Calculations on fcc Cu Σ3(112)[1-10] symmetrical tilt grain boundary with Co solute (0.63 nm² per solute atom) with r²SCAN (remark: this method missed its lab check) yield an E_seg,min (from a bulk Cu substitutional site, negative if bound) of 0.01 eV.